DFT results

(110)-oriented Mg2Ir5AlB2 surface (P4/mbm), terminated by 2 Al over MgIr2; DFT-r2SCAN; vacuum work function 3.94 eV
(111)-oriented Cr3Si surface (Pm-3n), terminated by Si over 3 Cr; DFT-r2SCAN; vacuum work function 4.50 eV; vs expt.: Cr3Si (phase not stated): work function 3.23 eV (1400 K, thermionic emission)
Eu2Rh5B4 (Fmmm), (111) surface, ending in Eu over B; DFT-r2SCAN; vacuum work function 2.77 eV
(101)-oriented Ta3PdCu surface (I4mm), terminated by Ta over Cu, Ta and Ta; DFT-r2SCAN; vacuum work function 3.65 eV
Ho3FeB7 (Cmcm), (100) surface, ending in Ho3FeB7 over Ho3FeB7; DFT-r2SCAN; vacuum work function 3.82 eV
(100)-oriented TaMnP surface (Pnma), terminated by a half layer of Ta over Mn; DFT-r2SCAN; vacuum work function 3.70 eV
(101)-oriented B11 ZrAg surface, terminated by a half layer of Zr over Zr; DFT-r2SCAN; vacuum work function 3.36 eV
(100)-oriented LiMgAuSn surface (F-43m), terminated by a half layer of MgSn over LiAu; DFT-r2SCAN; vacuum work function 3.85 eV